Calculated properties

formula & symmetry & system & functional & result \\
\hline
AlB2-type Ga2Ba & - & (11-20)-oriented surface, 13.1 Å thick & HSE06 hybrid DFT & density of states N(E) averaged over approximately E_F ± 0.2 eV 0.614 states/eV per atom \\
TaYN2 & Pnma, #62 & (010)-oriented surface, 4.8 Å thick & DFT (PBEsol) & density of states N(E) averaged over approximately E_F ± 0.2 eV 0.631 states/eV per atom \\
Al2Fe8Si & C2/m, #12 & (001)-oriented surface, 10.6 Å thick & N12 & density of states N(E) averaged over approximately E_F ± 0.2 eV 1.113 states/eV per atom; spin polarisation in the vicinity of the Fermi level -5.94 %; largest single-site spin moment (m_max) 2.316 μ_B \\
Sc7Y3 & C2/m, #12 & - & SG4 & density of states N(E) averaged over approximately E_F ± 0.2 eV 1.926 states/eV per atom \\
PdBaAs & - & thin (11-20)-oriented layer, t ≈ 9 Å, outermost Pd atoms replaced with Co & HSE06 hybrid DFT & density of states N(E) averaged over approximately E_F ± 0.2 eV 0.319 states/eV per atom; spin polarisation in the vicinity of the Fermi level -34.16 %; largest single-site spin moment (m_max) 2.014 μ_B \\
BiZr & P4/nmm, #129 & - & DFT-LDA & density of states N(E) averaged over approximately E_F ± 0.2 eV 0.583 states/eV per atom; avg. Fermi velocity v_F 5.026 10⁵ m/s \\
Rh2LaP2 & I4/mmm, #139 & - & BEEF-vdW & density of states N(E) averaged over approximately E_F ± 0.2 eV 0.441 states/eV per atom \\
In2ZnBa5 & - & thin (010)-oriented layer, about 7 Å thick, orientation given in the ordered crystal's axes, with strontium in place of the outermost barium & DFT (PBEsol) & density of states N(E) averaged over approximately E_F ± 0.2 eV 0.781 states/eV per atom \\